Computed values

Ta2NbMo3 (I4/mmm) (-2.25% biaxial strain in the (001) plane) was studied in DFT-PBEsol, where its V/N equals 15.9 Å³/atom.
Pd3Cd (Pm-3m) was studied in BEEF-vdW, where its V/N equals 16.9 Å³/atom.